DFT results

DD-r2SCAN predicts that a substitutional Si impurity at the Hf site neighboring a substitutional Si impurity at the Hf site (Si$_{Hf}$–Si$_{Hf}$) in monoclinic HfO$_2$ (global-minimum configuration found for each charge state) (remark: not checked against measurements) has a relaxation volume of the defect with charge -2, electron chemical potential at the VBM of 8.4 Å^3, a defect relaxation volume in charge state -2 at E$_F$ = E$_{CBM}$ of 5.9 Å^3, a biaxial strain coefficient of the formation energy ((001) plane, tensile strain positive) in charge state -2, Fermi energy at the valence-band maximum of 32 meV/% and a slope of defect formation energy vs. tensile strain, uniaxial stress along [100], charge -2, Fermi level at the valence band edge of -131 meV/%.
DFT (r2SCAN) gives a substitutional Cd impurity at the Ga site neighboring a substitutional Mg impurity at the Ga site (Cd$_{Ga}$–Mg$_{Ga}$) in 3C-GaP (global-minimum configuration found for each charge state) (remark: not checked against measurements) a relaxation volume of the defect with charge -1, electron chemical potential at the VBM of 16.0 Å^3, a defect relaxation volume in charge state -1 at E$_F$ = E$_{CBM}$ of 19.0 Å^3, a lowest (most negative or least positive) strain derivative of the formation energy among defect orientations, (001) biaxial tension, charge state -1, Fermi level at the valence band maximum of -123 meV/%, a (dE_f/dε_∥)_max over orientations, (001) biaxial strain, tension positive, q = -1, E$_F$ = E$_{VBM}$ of -57 meV/%, a dE_f/dε for uniaxial stress ∥ [110] (ε > 0 in tension, q = -1, E$_F$ = E$_{VBM}$, min. over orientations) of -71 meV/% and a maximum strain derivative of the defect formation energy over orientations, uniaxial tension along [110], charge state -1, Fermi level at the VBM of 15 meV/%.
DD-r2SCAN predicts that Si on Hf's site next to Ti on Hf's site in HfSiO4 [I41/amd] (in its lowest form at each charge) (remark: not checked against measurements) has a relaxation volume in charge state 0 of -15.1 Å^3, a rate of change of formation energy with (001) in-plane biaxial tensile strain at charge 0 of 507 meV/%, a strain derivative of the defect formation energy for uniaxial stress along [100] (tensile strain positive), charge state 0, minimum over defect orientations of 207 meV/% and a highest slope of formation energy vs. tensile strain among defect orientations, uniaxial stress along [100], charge 0 of 274 meV/%.
hybrid DFT (HSE06) gives a substitutional S impurity at the O site neighboring a substitutional Zn impurity at the Ga site (S$_{O}$–Zn$_{Ga}$) in beta-Ga$_2$O$_3$ [C2/m] (global-minimum configuration found for each charge state) (remark: not checked against measurements) a relaxation volume of the defect with charge +1, electron chemical potential at the VBM of 12.6 Å^3, a defect relaxation volume in charge state +1 at E$_F$ = E$_{CBM}$ of 20.0 Å^3, a biaxial strain coefficient of the formation energy ((001) plane, tensile strain positive) in charge state +1, Fermi energy at the valence-band maximum of -139 meV/% and a slope of defect formation energy vs. tensile strain, uniaxial stress along [100], charge +1, Fermi level at the valence band edge of 16 meV/%.
hybrid DFT (HSE06) predicts that a substitutional Hf impurity at the Si site neighboring a substitutional N impurity at the O site (Hf$_{Si}$–N$_{O}$) in low quartz (SiO$_2$) (global-minimum configuration found for each charge state) (remark: depends on the cell's size; energies and stresses disagree on it; not checked against measurements) has a relaxation volume of the defect with charge +2, electron chemical potential at the VBM of -6.8 Å^3 and a defect relaxation volume in charge state +2 at E$_F$ = E$_{CBM}$ of 26.8 Å^3.
DFT (r2SCAN) predicts that an O vacancy neighboring a Si vacancy (V$_{O}$–V$_{Si}$) in Si$_2$N$_2$O [Cmc2$_1$] (global-minimum configuration found for each charge state) (remark: the spin is unsure; not checked against measurements) has a relaxation volume in charge state 0 of 2.6 Å^3.
hybrid DFT (HSE06) gives the Ca interstitial (Ca$_{i}$) in wurtzite BeO [P6$_3$mc] (in the energetically most favorable arrangement on its migration route) (remark: depends on the cell's size; not checked against measurements) a relaxation volume of the defect with charge +2, electron chemical potential at the VBM of 23.4 Å^3 and a defect relaxation volume in charge state +2 at E$_F$ = E$_{CBM}$ of 39.4 Å^3.
DFT (r2SCAN) predicts that a substitutional Sn impurity at the Zn site (Sn$_{Zn}$) in cubic ZnTe (global-minimum configuration found for each charge state) (remark: not checked against measurements) has a relaxation volume in charge state 0 of 28.9 Å^3, a rate of change of formation energy with (001) in-plane biaxial tensile strain at charge 0 of -82 meV/% and a slope of defect formation energy vs. axial tensile strain, uniaxial stress in the [110] direction, q = 0 of -41 meV/%.
hybrid DFT (HSE06) predicts that a substitutional N impurity at the O site neighboring a substitutional P impurity at the Si site (N$_{O}$–P$_{Si}$) in zircon (ZrSiO$_4$) (global-minimum configuration found for each charge state) (remark: not checked against measurements) has a relaxation volume in charge state 0 of -0.4 Å^3, a rate of change of formation energy with (001) in-plane biaxial tensile strain at charge 0 of -25 meV/%, a strain derivative of the defect formation energy for uniaxial stress along [100] (tensile strain positive), charge state 0, minimum over defect orientations of -17 meV/% and a highest slope of formation energy vs. tensile strain among defect orientations, uniaxial stress along [100], charge 0 of -7 meV/%.
DFT (PBEsol) gives interstitial Br in zinc-blende AlAs [F-43m] (in the lowest form on its migration path) (remark: not checked against measurements) a relaxation volume of the defect with charge +1, electron chemical potential at the VBM of 24.8 Å^3 and a defect relaxation volume in charge state +1 at E$_F$ = E$_{CBM}$ of 21.1 Å^3.
hybrid DFT (HSE06) gives Be on Ga's site next to Sn on Ga's site in wurtzite GaN [P63mc] (in its lowest form at each charge) (remark: not checked against measurements) a relaxation volume in charge state 0 of -1.2 Å^3, a rate of change of formation energy with (001) in-plane biaxial tensile strain at charge 0 of 18 meV/%, a strain derivative of the defect formation energy for uniaxial stress along [100] (tensile strain positive), charge state 0, minimum over defect orientations of 4 meV/% and a highest slope of formation energy vs. tensile strain among defect orientations, uniaxial stress along [100], charge 0 of 9 meV/%.
hybrid DFT (HSE06) gives a substitutional C impurity at the B site neighboring a substitutional S impurity at the N site (C$_{B}$–S$_{N}$) in c-BN (global-minimum configuration found for each charge state) (remark: the pair may not be bound; not checked against measurements) a relaxation volume of the defect with charge +2, electron chemical potential at the VBM of 8.3 Å^3, a defect relaxation volume in charge state +2 at E$_F$ = E$_{CBM}$ of 9.4 Å^3, a biaxial strain coefficient of the formation energy ((001) plane, tensile strain positive) in charge state +2, Fermi energy at the valence-band maximum of -326 meV/% and a slope of defect formation energy vs. tensile strain, uniaxial stress along [110], charge +2, Fermi level at the valence band edge of -165 meV/%.
hybrid DFT (HSE06) gives a substitutional Ca impurity at the La site neighboring an O vacancy (Ca$_{La}$–V$_{O}$) in rhombohedral AlLaO$_3$ [R-3c] (global-minimum configuration found for each charge state) (remark: rough, as the host's stress is far from linear; the pair may not be bound; not checked against measurements) a relaxation volume of the defect with charge -1, electron chemical potential at the VBM of -3.1 Å^3, a defect relaxation volume in charge state -1 at E$_F$ = E$_{CBM}$ of -1.6 Å^3, a biaxial strain coefficient of the formation energy ((001) plane, tensile strain positive) in charge state -1, Fermi energy at the valence-band maximum of 75 meV/%, a dE_f/dε for uniaxial stress ∥ [100] (ε > 0 in tension, q = -1, E$_F$ = E$_{VBM}$, min. over orientations) of -31 meV/% and a maximum strain derivative of the defect formation energy over orientations, uniaxial tension along [100], charge state -1, Fermi level at the VBM of 40 meV/%.
hybrid DFT (HSE06) predicts that a substitutional Ti impurity at the Si site neighboring a Si vacancy (Ti$_{Si}$–V$_{Si}$) in 4H-SiC (global-minimum configuration found for each charge state) (remark: not checked against measurements) has a relaxation volume of the defect with charge -2, electron chemical potential at the VBM of 8.1 Å^3, a defect relaxation volume in charge state -2 at E$_F$ = E$_{CBM}$ of 7.4 Å^3, a biaxial strain coefficient of the formation energy ((001) plane, tensile strain positive) in charge state -2, Fermi energy at the valence-band maximum of -160 meV/%, a dE_f/dε for uniaxial stress ∥ [100] (ε > 0 in tension, q = -2, E$_F$ = E$_{VBM}$, min. over orientations) of -84 meV/% and a maximum strain derivative of the defect formation energy over orientations, uniaxial tension along [100], charge state -2, Fermi level at the VBM of -53 meV/%.
DD-r2SCAN gives a substitutional Ge impurity at the Y site neighboring an O self-interstitial (Ge$_{Y}$–O$_{i}$) in C-type Y$_2$O$_3$ (global-minimum configuration found for each charge state) (remark: not checked against measurements) a relaxation volume of the defect with charge +2, electron chemical potential at the VBM of -3.6 Å^3 and a defect relaxation volume in charge state +2 at E$_F$ = E$_{CBM}$ of 5.8 Å^3.
hybrid DFT (HSE06) gives a substitutional Ag impurity at the Zn site neighboring a substitutional Li impurity at the Zn site (Ag$_{Zn}$–Li$_{Zn}$) in wurtzite ZnO [P6$_3$mc] (global-minimum configuration found for each charge state) (remark: not checked against measurements) a relaxation volume in charge state 0 of 4.0 Å^3, a rate of change of formation energy with (001) in-plane biaxial tensile strain at charge 0 of -76 meV/%, a strain derivative of the defect formation energy for uniaxial stress along [100] (tensile strain positive), charge state 0, minimum over defect orientations of -48 meV/% and a highest slope of formation energy vs. tensile strain among defect orientations, uniaxial stress along [100], charge 0 of -8 meV/%.